First-principles data

With PBEsol on r2SCAN+rVV10 geometries, we obtain for a polar o-phase (Pca21) ZrO2 (101) film with 8 layers of metal ions and vacuum on both sides (polar axis c, with 3 H2O taken up on each face and 1 × (H⁺ taken off on the positive face and H⁺ added on the negative face) per 37 Å² cell) (remark: not checked against measurements) a surface energy (mean of both faces, relative to the crystal and free H2O at 0 K) of -0.19 J/m², a ΔE vs. bulk m-phase (P21/c) and free H2O at 0 K of -1.9 meV per cation, an E_rel of the parent crystal (reference: bulk monoclinic P21/c) of 52.3 meV per cation and a ΔE_ads per cell for H2O on the clean film (negative for exothermic adsorption) of -9.124 eV.
Calculations on a polar o-phase (Pca21) Hf0.5Zr0.5O2 (100) film with 6 layers of metal ions and vacuum on both sides (polar axis c, Hf and Zr in alternate planes, bare) with r2SCAN+rVV10 (remark: not checked against measurements) yield a surface energy (mean of both faces) of 1.87 J/m², an energy with respect to the bulk monoclinic (P21/c) phase of 535.8 meV per cation, an E_rel of the parent crystal (reference: bulk monoclinic P21/c) of 38.7 meV per cation and a vacuum level difference between the polar faces (positive minus negative) of -0.20 eV.
Calculations on a polar o-phase (Pca21) HfO2 (100) film with 6 layers of metal ions and vacuum on both sides (polar axis c, with 1 HF taken up on each face per 25 Å² cell) with LDA on r2SCAN+rVV10 geometries (remark: not checked against measurements) yield a surface energy (mean of both faces, relative to the crystal and free HF at 0 K) of 0.10 J/m², a ΔE vs. bulk m-phase (P21/c) and free HF at 0 K of 73.9 meV per cation, an E_rel of the parent crystal (reference: bulk monoclinic P21/c) of 48.6 meV per cation and a ΔE per adsorbed HF with respect to the clean film (negative when adsorption is favored) of -2.863 eV.